cubic BN (F-43m) doped with C on 3.12% of the B sites (2.7×10²¹ cm⁻³) (periodic impurity array (q = 0), undoped r2SCAN latt. params., site sym. 3m, w/o SOC) was studied in LAK on r2SCAN geometries (remark: not checked against measurements; the conduction band edge is ill-defined), where its energy shift upon doping of the lowest majority-spin level of the split conduction band minimum equals -2.304 eV, its spectral weight of the lowest majority-spin level of the split conduction band minimum equals 8 %, its doping-induced shift of the second-lowest sublevel of the split conduction band edge (majority spin) equals 0.026 eV, its share of spectral weight in the second-lowest sublevel of the split CBM, majority spin equals 66 %, its majority-spin doping-induced shift of the third-lowest split conduction band edge level equals 0.369 eV and its percentage spectral weight of the third-lowest split CBM level, majority-spin channel equals 24 %. cubic BN (F-43m) with O on 1.56% of the N sites (1.3×10²¹ cm⁻³) (periodic array of neutral dopants, at the undoped r2SCAN lattice, no spin-orbit coupling) was studied in HSE06 on r2SCAN geometries (remark: not checked against measurements), where its shift of the lowest split CBM level upon doping equals -0.494 eV, its spectral weight of the lowest sublevel of the split CBM equals 30 %, its shift of the second-lowest split CBM level upon doping equals 0.003 eV and its spectral weight (split conduction band edge, 2nd-lowest level) equals 67 %. N-site-doped AlN (P63mc, [S]/([S]+[N]) = 6.25%, N_S = 3.0×10²¹ cm⁻³) (periodic neutral impurities, r2SCAN lattice of the undoped host, spin-orbit coupling neglected) was studied in LAK on r2SCAN geometries (remark: not checked against measurements), where its doping-induced shift ΔE of the lowest sublevel of the split CB edge for minority-spin electrons equals -0.467 eV, its spectral weight of the lowest minority-spin CBM-derived level equals 51 %, its doping-induced conduction-band-edge shift ΔE_c for the second-lowest split component (minority spin) equals 0.598 eV and its spectral weight of the second-lowest CBM-derived level (minority spin) equals 37 %. Hf_Ti-doped cubic SrTiO3 (Pm-3m) at 3.7% Ti-site occupancy (6.2×10^20 cm^-3) (periodic neutral impurities, r2SCAN lattice of the undoped host, spin-orbit coupling neglected) was studied in LAK on r2SCAN geometries (remark: not checked against measurements; forms that distort the whole host were lower), where its shift of the lowest split CBM level upon doping equals 0.021 eV, its spectral weight of the lowest sublevel of the split CBM equals 89 %, its shift of the second-lowest split CBM level upon doping equals 0.239 eV and its spectral weight (split conduction band edge, 2nd-lowest level) equals 10 %. c-Ge (Fd-3m) containing 1.4×10²¹ Ti atoms per cm³ on lattice sites (3.12 at.%) (periodic arrangement of neutral dopant atoms, undoped bulk r2SCAN cell dimensions, without spin-orbit coupling, E_CBM evaluated at L) was studied in r²SCAN (remark: not checked against measurements), where its shift of the lowest split CBM level upon doping equals 0.056 eV, its spectral weight of the lowest sublevel of the split CBM equals 65 %, its shift of the second-lowest split CBM level upon doping equals 0.537 eV, its spectral weight (split conduction band edge, 2nd-lowest level) equals 10 %, its shift ΔE of the third-lowest CBM-derived level upon doping equals 1.523 eV and its w_3 of the split conduction band minimum equals 9 %. Within LAK on r2SCAN geometries, 4H-SiC:Se (P63mc, 1.56% of C sites, [Se] = 7.6×10²⁰ cm⁻³) (periodic dopant array (neutral), hexagonal site, first shell 4 Si, lattice not relaxed for doping (undoped r2SCAN), Cs point group at the site, without SOC) (remark: not checked against measurements; another form is close in energy, and other methods may prefer it) is found to have a shift of the lowest split CBM level upon doping of -1.109 eV, a spectral weight of the lowest sublevel of the split CBM of 12 %, a shift of the second-lowest split CBM level upon doping of -0.111 eV, a spectral weight (split conduction band edge, 2nd-lowest level) of 17 %, a shift ΔE of the third-lowest CBM-derived level upon doping of -0.026 eV and a w_3 of the split conduction band minimum of 58 %. Within LAK on r2SCAN geometries, F-43m BAs with [C_B] = 1.1×10²¹ cm⁻³ (3.12% of B sites) (periodic neutral impurities, r2SCAN lattice of the undoped host, spin-orbit coupling neglected) (remark: not checked against measurements) is found to have a shift of the lowest split CBM level upon doping of -0.185 eV, a spectral weight of the lowest sublevel of the split CBM of 58 %, a shift of the second-lowest split CBM level upon doping of -0.024 eV, a spectral weight (split conduction band edge, 2nd-lowest level) of 32 %, a shift ΔE of the third-lowest CBM-derived level upon doping of 0.646 eV and a w_3 of the split conduction band minimum of 10 %. the F-43m AlAs host with selenium incorporated at 3.12% of the arsenic lattice positions (6.8×10²⁰ cm⁻³) (periodic neutral impurities, r2SCAN lattice of the undoped host, spin-orbit coupling neglected) was studied in TASK on r2SCAN geometries (remark: not checked against measurements), where its shift of the lowest split CBM level upon doping equals -0.173 eV, its spectral weight of the lowest sublevel of the split CBM equals 32 %, its shift of the second-lowest split CBM level upon doping equals -0.037 eV and its spectral weight (split conduction band edge, 2nd-lowest level) equals 67 %. 7.6×10²⁰ cm⁻³ Tl-doped SiC (polytype 3C, F-43m, C-site dopant fraction 1.56%) (periodic neutral impurities, r2SCAN lattice of the undoped host, spin-orbit coupling neglected) was studied in LAK on r2SCAN geometries (remark: not checked against measurements), where its energy shift upon doping of the lowest majority-spin level of the split conduction band minimum equals -0.290 eV, its spectral weight of the lowest majority-spin level of the split conduction band minimum equals 31 %, its doping-induced shift of the second-lowest sublevel of the split conduction band edge (majority spin) equals 0.092 eV and its share of spectral weight in the second-lowest sublevel of the split CBM, majority spin equals 65 %. 2H-MoS2 (P63/mmc) with a substitutional Re_Mo density of 7.7×10²⁰ cm⁻³ (4.17% of the Mo sublattice) (bulk layered material, ordered neutral dopants, lattice constants fixed at pristine r2SCAN+rVV10 values, SOC neglected) was studied in TASK on r2SCAN+rVV10 geometries (remark: not checked against measurements), where its shift of the lowest split CBM level upon doping equals -0.078 eV, its spectral weight of the lowest sublevel of the split CBM equals 52 %, its shift of the second-lowest split CBM level upon doping equals -0.013 eV and its spectral weight (split conduction band edge, 2nd-lowest level) equals 44 %. 2H-WS2 (P63/mmc) with a substitutional Fe_W density of 7.7×10²⁰ cm⁻³ (4.17% of the W sublattice) (bulk layered compound, periodically repeated neutral dopant, undoped r2SCAN+rVV10 lattice parameters, site symmetry -6m2, scalar-relativistic) was studied in r2SCAN on r2SCAN+rVV10 geometries (remark: not checked against measurements; another form is close in energy, and other methods may prefer it), where its energy shift upon doping of the lowest majority-spin level of the split conduction band minimum equals 0.052 eV, its spectral weight of the lowest majority-spin level of the split conduction band minimum equals 64 %, its doping-induced shift of the second-lowest sublevel of the split conduction band edge (majority spin) equals 0.234 eV and its share of spectral weight in the second-lowest sublevel of the split CBM, majority spin equals 23 %. Within r²SCAN, Al-site-doped AlN (P63mc, [Ge]/([Ge]+[Al]) = 6.25%, N_Ge = 3.0×10²¹ cm⁻³) (periodic neutral impurities, r2SCAN lattice of the undoped host, spin-orbit coupling neglected) (remark: not checked against measurements; its carriers are neither clearly free nor bound; the conduction band edge is ill-defined) is found to have a shift of the lowest split CBM level upon doping of -1.209 eV, a spectral weight of the lowest sublevel of the split CBM of 38 %, a shift of the second-lowest split CBM level upon doping of 0.291 eV and a spectral weight (split conduction band edge, 2nd-lowest level) of 57 %.